We ran DFT (PBEsol) on orthorhombic Ga$_{2}$AlP$_{3}$ (space group Cmc2$_{1}$, No. 36) ((100) plane strained biaxially by +0.8%) and found that its directional harmonic mean hole mass ⟨1/m$_{h}$*⟩⁻¹ is 0.302 m_0, its strain energy per atom is 1.351 meV atom⁻¹ and its average in-plane stress (tensile positive) is 1.430 GPa.
When orthorhombic Cs$_{2}$TeSe$_{2}$ (space group Cmc2$_{1}$, No. 36) is calculated with PW91, the directional harmonic mean hole mass ⟨1/m$_{h}$*⟩⁻¹ is 1.594 m_0.
When Li2TaNbO6 (space group P4/m) is calculated with DFT (PBEsol), the directional harmonic mean hole mass ⟨1/m$_{h}$*⟩⁻¹ is 1.726 m_0, the arithmetic mean of the Voigt and Reuss shear moduli is 103.0 GPa, the E$_{Hill}$ is 253.1 GPa, the C$_{11}$ is 248.1 GPa and the C$_{12}$ is 110.9 GPa.
We ran DFT (PBE) on monoclinic zinc pyroarsenate (space group C2/m, No. 12) and found that its directional harmonic mean hole mass ⟨1/m$_{h}$*⟩⁻¹ is 1.613 m_0.
When tetragonal Zn$_{4}$GeSiO$_{8}$ (space group I$\bar{4}$, No. 82) (under uniaxial strain of +1% in the [110] direction) is calculated with r2SCAN meta-GGA (remark: doubtful), the directional harmonic mean hole mass ⟨1/m$_{h}$*⟩⁻¹ is 2.721 m_0.
We ran vdW-DF-cx on orthorhombic SnSiO$_{4}$ (space group Cmmm, No. 65) and found that its directional harmonic mean hole mass ⟨1/m$_{h}$*⟩⁻¹ is 1.444 m_0.
When tetragonal yttrium orthoniobate (space group P$\bar{4}$m2, No. 115) is calculated with revPBE, the directional harmonic mean hole mass ⟨1/m$_{h}$*⟩⁻¹ is 1.751 m_0.
We ran r2SCAN meta-GGA on hexagonal BiAlO$_{3}$ (space group P6$_{3}$/mmc, No. 194) and found that its directional harmonic mean hole mass ⟨1/m$_{h}$*⟩⁻¹ is 1.222 m_0.
We ran DFT (PBEsol) on orthorhombic LISe (space group Pna2$_{1}$, No. 33) and found that its directional harmonic mean hole mass ⟨1/m$_{h}$*⟩⁻¹ is 0.590 m_0.
We ran PBE+D3 on cubic perovskite rubidium trifluorozincate (space group Pm$\bar{3}$m, No. 221) (under biaxial strain of +2% in the (110) plane, other dimensions fixed) (remark: doubtful) and found that its directional harmonic mean hole mass ⟨1/m$_{h}$*⟩⁻¹ is 1.232 m_0.
When Pb2F2ClBr (space group P4mm) (+3% uniaxial strain along [100], other dimensions held) is calculated with r2SCAN meta-GGA (remark: doubtful), the directional harmonic mean hole mass ⟨1/m$_{h}$*⟩⁻¹ is 1.379 m_0.
When trigonal HfSiC$_{2}$ (space group P3m1, No. 156) ((0001) plane strained biaxially by -3%) is calculated with WC (remark: doubtful), the directional harmonic mean hole mass ⟨1/m$_{h}$*⟩⁻¹ is 1.472 m_0.